In2BiSbSe4 [P2/m], -1.6% equibiaxial strain in (001)
functional: PET-OMAD-S (machine-learned potential)
energy relative to the unstrained cell: 1.704 meV/atom
mean in-plane stress, positive in tension: -0.660 GPa

LaAu3Ge [Cm]
functional: BEEF-vdW
remark: doubtful: it relaxed to a cell whose proportions differ from the given one's by over 8%
energy of formation: -0.5 eV/atom

NbRuIr [P6_3/mmc]
functional: r²SCAN
energy of formation: -0.4 eV/atom

ZrTiTa2Mo6 [Amm2], -1.5% equibiaxial strain in (001)
functional: HSE
density of states within about 0.2 eV of the Fermi level: 0.665 states/eV per atom

Zr3TaC4 [Cmmm]
functional: r²SCAN
energy of formation: -1.0 eV/atom

arsenic triselenide [P-3m1], +1.6% equibiaxial strain in (0001)
functional: HSE06+D3
calculated band gap: 0.8 eV
experimental value: unstrained As2Se3 (amorphous): optical gap 1.76 eV (298 K, Tauc gap)

BaLaAl2O6 [Fm-3m]
functional: r²SCAN
lattice constant a: 7.694 Å
density: 6.215 g/cm³
mean distance to the nearest neighbour: 2.083 Å

Zr2NiPb [P2_1/m], using the Zr2NiGe cell parameters
functional: N12
calculated band gap: 0.0 eV

Ca2BeSbBi [Cmc21]
functional: PET-OMAD-S+D3(BJ) (machine-learned potential)
volume: 25 Å³/atom

MoNb4CN4 [P3m1]
functional: HSE
calculated band gap: 0.0 eV

HfWS2Te2 [P3m1]
functional: r2SCAN+rVV10
energy of formation: -0.8 eV/atom

WNi3 [R-3m]
functional: LDA
net moment: 0.0 μB/atom

Y3Zr2TiN6 [C2/m]
functional: PET-OMAD-S (machine-learned potential)
volume: 12 Å³/atom

SrFe2O6 [P-31m], using the SrRu2O6 cell parameters
functional: OFR2
net moment: 0.7 μB/atom

In3C2 [R-3m]
functional: HSE
volume: 16 Å³/atom

CoMn7 [Fm-3m]
functional: AM05
remark: doubtful
net moment: 0.1 μB/atom

ordered Na0.5Rb0.5O [Imm2]
functional: mBJ
mean electron mass: 1.01 m_e

LiTaO2 [P6_3/mmc]
functional: MACE-MPA-0 (machine-learned potential)
energy of formation: -2.4 eV/atom

Sc2InGaS6 [Pm]
functional: HSE06+D3
volume: 24 Å³/atom

Mg2CdZn2O5 [Imm2]
functional: r²SCAN
mean electron mass: 0.28 m_e

AgCu2SbS4 [I-42m]
functional: SevenNet-l3i5 (machine-learned potential)
lowest optical phonon at the zone centre (negative if imaginary): 38.48 cm⁻¹

BeCdSSe [P3m1]
functional: GGA-PBEsol
volume: 21 Å³/atom

CdHgZnTe3 [Imm2]
functional: GGA-PBEsol
shear modulus (Hill average): 16.54 GPa
Young's modulus (Hill average): 44.11 GPa
Poisson's ratio (Hill average): 0.334
longitudinal speed of sound in a polycrystal: 3.177 km/s
transverse speed of sound in a polycrystal: 1.587 km/s

MoCu [Pmma]
functional: HSE
density of states within about 0.2 eV of the Fermi level: 0.515 states/eV per atom
mean Fermi velocity: 5.142 10⁵ m/s

WNb2CN2 [Amm2]
functional: r²SCAN
energy of formation: -0.9 eV/atom

Au2ZnSnTe4 [I-4]
functional: PET-OMAD-S (machine-learned potential)
lowest optical phonon at the zone centre (negative if imaginary): 20.41 cm⁻¹

Cu2MnSiS3Te [Cm]
functional: LDA
remark: not the ground state
net moment: 0.6 μB/atom

NaGeH [P2_1/m]
functional: MACE-MPA-0 (machine-learned potential)
remark: without LO-TO splitting
top optical phonon: 1564 cm-1

TlIrTe2 [P-3m1]
functional: optB88-vdW
elastic Debye temperature: 167.0 K

YPd2Al [P6_3/mmc], 12 GPa
functional: HSE
calculated band gap: 0.0 eV

Mg2SeCl2 [P-3m1]
functional: TM
mean electron mass: 0.45 m_e

GaAl3As3Bi [R3m]
functional: GFN1-xTB (tight binding)
lowest optical phonon at the zone centre (negative if imaginary): 28.11 cm⁻¹